When one impact of a neutral 25 eV H atom on bare Ru(0001) (incident along the normal, on a line that passes 0.77 Å from Ru at the top and 1.30 Å from Ru 2.0 Å below the top, slab at 0 K, depths below the host's highest atom, negative above it) is calculated with r2SCAN molecular dynamics (remark: one trajectory, not a mean; leaves out the loss to the electrons, which may be larger), the gain in potential energy (at 5.7 fs) is -0.84 eV, the gain in potential energy (at 6.6 fs) is 0.56 eV, the gain in potential energy (at 7.7 fs) is 18.39 eV, the gain in potential energy (at 7.8 fs) is 16.67 eV, the gain in potential energy (at 9.8 fs) is 1.71 eV and the gain in potential energy (at 11.7 fs) is -2.55 eV.
We ran rev-vdW-DF2 on CH2CCH on the Al/Cu-terminated (101) facet of the θ phase of CuAl2 and found that its shortest bond from adsorbate C to surface Al is 2.01 Å, its shortest bond from adsorbate C to surface Cu is 2.13 Å, its C-H bond length within the adsorbate is 1.10 Å and its longest C-C bond length within the adsorbate is 1.49 Å.
We ran HSE06 on oxygen vacancy (V_O) close to the interface between amorphous La2O3 and amorphous SiO2 (3.1 Å into the a-La2O3 layer from interface 1, bonded to 4 La, EF at EV(a-La2O3), reference: O2 molecules) (remark: one site in one model; not converged with the cell's size; not checked against measurements) and found that its formation energy (charge -2) is 15.05 eV.
We ran RPBE on V_O near the GeO2/Ge(001) interface (0.6 Å into the amorphous GeO2 from interface 1, total charge 0, reaction: among the atoms of Ge-Ge + NH3, a step that breaks N-H and forms Ge-H) (remark: one path at one site in one model; an end point may not be fully relaxed; not checked against measurements) and found that its energy of the final state relative to the neutral site alone and NH3 in the gas is 0.45 eV.
We ran r2SCAN on HSE06 geometries on a vacancy of O next to a vacancy of Si in ZrSiO4 (I41/amd) (charge -3, spin 1/2, about Cs symmetry, nucleus: O with 1 Si at 1.60 Å and 2 Zr at 2.12 to 2.26 Å, 5.82 Å from the atom with the most spin) (remark: in a test radical the isotropic part was over 25% off the all-electron value) and found that its isotropic ¹⁷O hyperfine coupling a is -10.6 MHz and its axial ¹⁷O hyperfine coupling b (A∥ = a + 2b) is -0.95 MHz.
We ran LDA + Kubo-Greenwood on PBEsol geometries on randomly distributed Mg_Si substitutional defects in NiSi (No. 62) (12.0 defects per 100 lattice sites, i.e. 24% of the Si sublattice, static lattice, directionally averaged) (remark: a cell changed shape, which a film might not allow) and found that its residual resistivity is 101 μΩ cm and its residual resistivity per defect concentration is 8.4 μΩ cm per % of sites.
When B on Si's site next to interstitial Ni in diamond cubic Si (Fd-3m) (charge 0, spin 1/2, about Cs symmetry, nucleus: Si with 4 Si at 2.35 to 2.37 Å, 4.68 Å from the atom with the most spin) is calculated with r2SCAN on HSE06 geometries (remark: another electronic state than HSE06's; the isotropic part lacks core polarization), the isotropic ²⁹Si hyperfine coupling a is -1.94 MHz and the axial ²⁹Si hyperfine coupling b (A∥ = a + 2b) is -2.05 MHz.
When perovskite-phase SrZrO3 with 2 yttrium substituted for strontium and 1 strontium vacancy for every 8 formula units (most stable configuration found, stress-free, Pm symmetry, pseudocubic setting (a ≤ b ≤ c)) is calculated with PBEsol (remark: not checked against measurements; includes local shifts around the defects), the mean polar displacement of Zr along a is 0.039 Å, the mean polar displacement of Zr along b is 0.000 Å and the mean polar displacement of Zr along c is 0.043 Å.
We ran transition-state theory on RPBE with r2SCAN+rVV10's prefactor on a single W adatom on Mo(110) with Pt in a quarter of its top layer (remark: not checked against measurements; the added element's arrangement is assumed; the prefactor is assumed, and may be tenfold off) and found that its rate per path of exchange with a surface atom (25 °C) is 0.00023 s⁻¹, its rate per path of exchange with a surface atom (100 °C) is 0.37 s⁻¹, its rate per path of exchange with a surface atom (250 °C) is 1700 s⁻¹ and its rate per path of exchange with a surface atom (400 °C) is 180000 s⁻¹.
When substitutional Sb on the Si site at the Si-terminated CoSi2(111)/Ti(0001) coincidence interface (one solute atom per 0.86 nm², with Ti strained -2.2% and -2.2% to fit a 7:12 surface-cell match at 10.9° rotation) is calculated with RPBE (remark: the same calculation in r2SCAN missed its lab check; an idealized interface, with no sites tried inside the Ti; the partner has distorted; the fracture surfaces are metastable; the interface was relaxed in a higher electronic state; the conductor would break within itself first), the Rice-Wang change in the work of separation per solute atom (negative if embrittling) (solute on the Ti fracture surface) is -1.99 eV.
When the V_P-Te_P associate in GaP (net charge 0 e) is calculated with r2SCAN, the Bader charge of Ga (one atom 1.8 Å from the defect's centre) is 0.50 e, the Bader charge of Ga (mean over 2 atoms 2.7 Å from the defect's centre) is 0.55 e, the Bader charge of Ga (mean over 2 atoms 3.3 Å from the defect's centre) is 0.75 e, the Bader charge of P (mean over 2 atoms 3.3 Å from the defect's centre) is -0.81 e, the Bader charge of P (one atom 3.4 Å from the defect's centre) is -0.79 e and the Bader charge of Ga (one atom 3.7 Å from the defect's centre) is 0.61 e.
When Ca on Al's site next to Ca on Al's site in wurtzite AlN (P63mc) (charge -1, spin 1/2, about Cs symmetry, nucleus: N with 4 Al at 1.88 to 1.91 Å, 2.89 Å from the atom with the most spin, mean of 2 alike) is calculated with HSE06, the principal ¹⁴N hyperfine value (smallest in size) is 0.05 MHz, the principal ¹⁴N hyperfine value (middle in size) is 0.07 MHz, the principal ¹⁴N hyperfine value (largest in size) is 3.31 MHz and the core-polarization part of the isotropic ¹⁴N hyperfine coupling is -0.90 MHz.
When the Cu_i defect in NbSi2 (No. 180) is calculated with RPBE on r2SCAN geometries (remark: not checked against measurements), the solution energy (against bulk Cu) is 2.24 eV.
When a free-standing 3.04 nm thick (112) film of TaP (I41md) (28 atomic layers, unlike faces with the top one Ta-terminated) is calculated with RPBE on rescaled r2SCAN geometries (remark: this method missed its lab check on elements' work functions), the work function (mean of the top and bottom faces) is 3.99 eV.
When a C atom (in C6H18N3Sn; bonded to 3 H and N; one of 6 alike) of the adsorbed product of the step O-H* + Sn(NMe2)4 → O-Sn(NMe2)3* + HNMe2 on hydroxylated monoclinic HfO2(-111) slab carrying 2.3 terminal OH groups, 2.3 bridging OH groups and 2.3 H2O molecules per square nanometer of surface (adsorption density 0.76 nm⁻²) is calculated with HSE06 ΔSCF on r2SCAN+rVV10 geometries (remark: its lab check passed, but had no case like this; the product may have lower forms), the core-level C 1s binding energy (from the vacuum level of the adsorbate-free surface, calibrated to one measured line) is 289.88 eV.
We ran ωB97M-V//r2SCAN+rVV10 on the ligand transfer F* + Al(C2H5)3 → C2H5* + AlF(C2H5)2, which hands C2H5 to a top Al atom (originally bonded to 2 O and 2 F) on fluorinated α-Al2O3(0001) with 10.2 F/nm² (surface unit cell of 1.37 nm²) (remark: not checked against measurements; the starting site has a lower form) and found that its energy of the most strongly bound state found (relative to the separated reactants) is -2.63 eV and its reaction energy (from the most strongly bound state found to the separated products) is 2.08 eV.
We ran rev-vdW-DF2//r2SCAN+rVV10 on the reaction Et* → CH2=CH2* + H* (ligand's decomposition on a metal; following C2H6 → Et* + H) on Pt(111) surface, no adsorbates or surface termination groups (surface cell area 1.07 nm²) (remark: not checked against measurements; its electronic state is in doubt) and found that its reaction energy is -0.22 eV.
We ran HSE06 on r2SCAN geometries on a Zn atom (bonded to 4 O; 3.57 Å from the defect) at an O vacancy holding one H (charge +1; as H on metal; the missing O was bonded to 1 In, 1 Ga and 2 Zn; nearest metals Zn at 1.8 Å, Zn at 1.9 Å, In at 2.2 Å, Ga at 2.3 Å and Zn at 3.4 Å) in amorphous In-Ga-Zn oxide (In:Ga:Zn = 2:1:3) (remark: such values missed their lab check; a learned potential made the glass) and found that its quadrupole coupling C_Q of ⁶⁷Zn is -20.7 MHz.
We ran r2SCAN on an O atom (bonded to 4 In; 3.09 Å from the defect) (the higher in coupling of 2 such) at an O vacancy holding two H (charge +2; as one H on metal and a hydroxyl; the missing O was bonded to 2 In and 1 Ga; nearest metals Ga at 1.8 Å, In at 2.0 Å, In at 2.3 Å, In at 3.2 Å and In at 3.5 Å) in amorphous In-Ga-Zn-O (In:Ga:Zn = 10:1:1) (remark: such values missed their lab check; a learned potential made the glass) and found that its quadrupole coupling C_Q of ¹⁷O is 1.98 MHz and its field-gradient asymmetry η is 0.27.
We ran rev-vdW-DF2 on the band of the Hf-O stretch of OH bonded to Hf (mixed with the motion of the slab's own bonds; the highest in wavenumber of 3 such; one mode per cell) at the reacting site before the step Hf-O-H* + TiCl4 → Hf-O-TiCl3* + HCl (earlier: HfCl4 binds at O-H and loses Cl as HCl, then H2O replaces the grafted group's Cl with OH, releasing HCl (three times)) on α-cristobalite SiO2(101) with 4.9 single silanols per nm² (1.6 nm² cell) (remark: not checked against measurements; less sure, as it couples to atoms that were held) and found that its infrared intensity (per cell, field normal to the surface) is 36 km/mol.
When strontium- and molybdenum-codoped HfO2, space group Pbcn (No. 60), cation-site fractions 3.12% Sr and 3.12% Mo (σ = 0, single SQS configuration, Hf30SrMoO64) is calculated with r2SCAN+rVV10, the volume per cation site is 36.41 Å³.
We ran r2SCAN on the S_As defect in ordered Ga0.875Al0.125As (No. 216) (ordered alloy, 16e Wyckoff site, mixed Al1Ga3 coordination shell, average bond length 2.45 Å) and found that its Bader charge of the S atom (defect charge +1) is -1.15 e.
When vapor-phase GeH2 insertion into a bond of SiH2Cl2 producing GeH3SiHCl2 is calculated with PW6B95-D3(BJ)//ωB97X-D3(BJ), the reaction enthalpy at 298 K is -170.7 kJ/mol.
We ran G0W0@ωB97X-D3(BJ)//ωB97X-D3(BJ) on gaseous Cr(CO)5(PF3) (name: pentacarbonyl(trifluorophosphine)chromium) (remark: not checked against measurements) and found that its binding energy of occupied level 13 (counted from the highest, with levels of like energy grouped) is 19.2 eV, its binding energy of occupied level 14 (counted from the highest, with levels of like energy grouped) is 19.3 eV, its binding energy of occupied level 15 (counted from the highest, with levels of like energy grouped) is 20.0 eV, its binding energy of occupied level 16 (counted from the highest, with levels of like energy grouped) is 22.7 eV, its binding energy of occupied level 17 (counted from the highest, with levels of like energy grouped) is 34.9 eV and its binding energy of occupied level 18 (counted from the highest, with levels of like energy grouped) is 38.5 eV.